Computed values

[HSE06 hybrid DFT] hexagonal Ru3ZrSi2 [#191]: min. optical phonon freq. at Γ (imag. as negative) = 16.78 cm-1
[BLYP] rhombohedral V2AuCuO6 [#146]: volume = 12.6 Å³/atom
[r2SCAN meta-GGA] Sc8Te7S5 [C2]: volume = 26.4 Å³/atom
[DFT (PBEsol)] orthorhombic ordered Ga0.75Al0.25P0.5As0.5 [#42], +1.8% shear strain between [010] and [001] (remark: without LO-TO splitting): maximum zone-center phonon frequency (no LO-TO splitting) = 412 cm-1